Simulation summary

| Compound | Space group | System | Method | Remark | Result |
|---|---|---|---|---|---|
| alpha-cristobalite SiO₂ (101) surface carrying 4.9 × 10¹⁴ single silanols/cm² | - | band of the Si-O stretch of OH bonded to Si (mixed with the motion of the slab's own bonds; bend of OH bonded to Si; the higher in wavenumber of 2 such; 2 modes per cell) at the reacting site before the step O-MoCl4* + N2H4 → O-MoCl3(NHNH2)* + HCl (earlier: MoCl5 binds at O-H and loses Cl as HCl), slab model with a cell area of 1.6 nm² | rev-vdW-DF2 | such values missed their lab check in r2SCAN+rVV10 | intensity-weighted centroid of the harmonic frequencies 947 cm^-1 |
| N2O adsorbed on Ru(0001) precovered with 9.8 CO per nm² | - | 1.02 nm² cell | optB88-vdW//rev-vdW-DF2 | the same calculation in rev-vdW-DF2 missed its lab check on clean surfaces | adsorbate binding energy (negative = attractive) -0.85 eV |
| gaseous MgCl(NiPr2) | - | name: chloro(diisopropylamido)magnesium | binary-encounter-Bethe (BEB) theory on Hartree-Fock orbitals with an ωB97M-V threshold | not checked against measurements | electron energy at the peak of the ionisation cross section 72 eV |
| gas-phase ligand-exchange reaction WH₂Cl₃ + BH₃ → WH₃Cl₂ + BH₂Cl | - | - | collision-limit rate theory on r²SCAN-D4//ωB97X-D3(BJ) | not checked against measurements; no saddle was found, and the real rate may be far lower; a structure keeps a stray imaginary mode; strong spin-orbit coupling is left out | log10 of an upper bound on the high-pressure-limit rate coefficient in cm³ molecule⁻¹ s⁻¹ at 100 °C -10.4; log10 of an upper bound on the high-pressure-limit rate coefficient in cm³ molecule⁻¹ s⁻¹ at 200 °C -10.1; log10 of an upper bound on the high-pressure-limit rate coefficient in cm³ molecule⁻¹ s⁻¹ at 300 °C -9.8; log10 of an upper bound on the high-pressure-limit rate coefficient in cm³ molecule⁻¹ s⁻¹ at 400 °C -9.7 |
| antipolar orthorhombic (Pbca) HfO2 with La on 12.5% of the cation sites and compensating vacancies on 3.12% of the O sites, with the dopants filling adjacent cation planes in turn, normal to the polar phase's b axis | - | stress-free, Hf28La4O62 cell | LDA | not checked against measurements | energy relative to the polar o-phase (Pca2_1) -12.3 meV per formula unit |
| hydrogen interstitial (H_i) in the vicinity of the Si(001)–SiO₂ interface (structural model 2) | - | interface 1, 0.1 Å deep in Si, 2 bonded Si neighbours when charged +1, 1 when charged -1 | HSE06 | one site in one model; includes a wider rearrangement of the stack; its rebonding leaves an atom further out short of a bond; its depth differs with its charge; this method missed its lab check | U_eff (q = 0) -0.17 eV |
| Si(100)-(2×1):H,OH with one of each on every dimer and all OH along the same edge of the row | - | surface Si atom (bonded to 3 Si, and to Si of the adsorbate; 1.6 Å below the adsorbate-free surface's top heavy atom) beside reacted SiF2 (turned into F2HOSi (with OH from the slab, on Si)), coverage 0.85 × 10¹⁴ cm⁻² | HSE06 ΔSCF on r²SCAN+rVV10 geometries | its lab check passed, but had no case like this; the surface is metastable, as it has a lower form; other products may be lower | Si 2p3/2 binding energy (referenced to the vacuum level of the adsorbate-free surface, calibrated to one measured line) 103.82 eV; XPS chemical shift of Si 2p3/2 from the substrate component 0.14 eV |
| amorphous mixed oxide of indium, gallium and zinc in the atomic proportions 3:1:1 | - | H atom (neighbours Ga at 1.59 Å (which has 3 O), In at 2.32 Å (5 O); nearest O at 2.34 and 2.69 Å) at an O vacancy holding one H (charge +1; as H on metal; the missing O was bonded to 2 In, 1 Ga and 1 Zn; nearest metals Ga at 1.8 Å, Zn at 2.3 Å, In at 2.6 Å, In at 2.9 Å and In at 3.1 Å) | LAK on r²SCAN geometries | such values missed their lab check, which had only other elements; a learned potential made the glass | ²H quadrupolar coupling constant (C_Q) 0.061 MHz; electric field gradient asymmetry parameter 0.23 |
| β-Ga2O3 | C2/m | In on Ga's site next to S on O's site, charge +1, spin 1/2, on the O site with 3 Ga at a mean 1.91 Å and the Ga site with 6 O at a mean 2.00 Å, about C1 symmetry, nucleus: Ga with 6 O at 1.92 to 2.06 Å, 3.17 Å from the atom with the most spin | PBEsol on HSE06 geometries | this charge is never the stable one; the isotropic part lacks core polarization | gallium-69 contact hyperfine constant -25.4 MHz; dipolar hyperfine coupling T(⁶⁹Ga) (A∥ = A_iso + 2T) -0.33 MHz |
| the reaction CO* → C* + O* on Mo(110) precovered with 6.2 I per nm² | - | 1.12 nm² cell | rev-vdW-DF2 | this method missed its lab check on clean surfaces' barriers; the barrier may be too high, as the path starts above the reactants' lowest state | activation energy from the adsorbed reactant 1.21 eV; reverse reaction barrier with respect to separately adsorbed products 2.53 eV; difference in gas-referenced transition-state energy between the covered and clean surfaces (covered − clean) 0.60 eV |
| zinc-blende ZnS | F-43m | sodium atom occupying a zinc lattice site neighboring a sulfur monovacancy, charge +1, atom: Zn with 3 S at 2.24 to 2.25 Å, 3.0 Å from the defect | PBEsol ΔSCF on r²SCAN geometries | such values missed their lab check, which had only other elements | Zn 2p core-level shift relative to the perfect crystal 1.05 eV |
| H at an interstitial site in amorphous InGaZnO₄ formed by cooling at 270 K/ps | - | 168-atom supercell, sample 3 | r²SCAN + transition-state theory | a learned potential made the glass; the activation energy is too high, to judge by measurements | log10 of the diffusion pre-exponential factor D_0 in cm²/s, charge state +1, 100 to 400 °C -1.1 |